First-principles data

Q: What does r2SCAN meta-GGA give for rhombohedral Na2LiCu3C6 [R32]?
A: The atomic volume is 18 Å^3/atom.

Task: estimate the optB88-vdW result for rhombohedral Co2BiSbO6 [R-3] (magnetic ordering: ferromagnetic).
Answer: net spin moment 0.6 Bohr magnetons per atom

Task: estimate the HSE06 hybrid DFT result for tetragonal YScTa2O8 [I-4].
Answer: volumetric mass density 7.455 g/cc, average nearest-neighbor distance ⟨dNN⟩ 1.944 Å, cell length a 5.099 Å, cell length c 10.69 Å and mean bond length between the Sc site and its 8 nearest neighbours 2.256 Å

Q: What does r2SCAN meta-GGA give for hexagonal YPt2Al [P63/mmc]?
A: The volumetric mass density is 11.28 g/cc, the average nearest-neighbor distance ⟨dNN⟩ is 2.686 Å, the cell length a is 4.313 Å, the cell length c is 9.247 Å and the mean bond length between the Pt site and its 11 nearest neighbours is 2.867 Å.

Q: What does r2SCAN meta-GGA give for hexagonal Ti3Cu4SiGe [P-6] (with the lattice vectors of Hf3Cu4SiGe)?
A: The DOS near EF (about ±0.2 eV) is 0.488 states/eV per atom.

Task: estimate the MACE-MPA-0 (machine-learned potential) result for rhombohedral LiLa2NbO6 [R3] (remark: without LO-TO splitting).
Answer: ω_max(Γ) 706 cm-1

Q: What does r2SCAN+D3(BJ) give for ZrPt2Se6 [C2/m]?
A: The computed lowest direct bandgap is 0.837 eV.

Task: estimate the AK13 result for γ-Ge3N4 [Fd-3m] (remark: doubtful).
Answer: hole effective mass (harmonic mean over directions) 1.017 m_e

Q: What does evGW0@r2SCAN give for trigonal ordered SnPbS0.5Se1.5 [P3m1] (under 3 GPa)?
A: The computed band gap is 0.7 eV.

Task: estimate the r2SCAN meta-GGA result for Ta2Mo2CN3 [P3m1] (+1% uniaxial strain along [0001], other dimensions held).
Answer: average nearest-neighbor distance ⟨dNN⟩ 2.204 Å, minimum first-shell coordination distance d_min of C 2.181 Å and longest C bond length in the first coordination shell 2.249 Å

Q: What does r2SCAN meta-GGA give for rhombohedral SrPtBr6 [R-3]?
A: The formation energy is -1.2 eV/atom.

Q: What does HSE06 hybrid DFT give for CaAg2S2 [P-3m1] (at 10 GPa)?
A: The atomic volume is 18 Å^3/atom.

Task: estimate the vdW-DF2 result for BaLaFeHfO6 [I-4] (remark: not the ground state; doubtful: it includes the strain energy of another functional's geometry).
Answer: formation energy -3.2 eV/atom

Task: estimate the r2SCAN meta-GGA result for hexagonal BaAl2Ga2O7 [P63/m] (under 6 GPa).
Answer: hole effective mass (harmonic mean over directions) 2.180 m_e

Q: What does PET-OMat-S (machine-learned potential) give for Ta2Pd4Ag3 [C2/m]?
A: The formation energy is -0.2 eV/atom.

Task: estimate the r2SCAN meta-GGA result for orthorhombic Sr4Ag3Sn [Pmm2].
Answer: atomic volume 33 Å^3/atom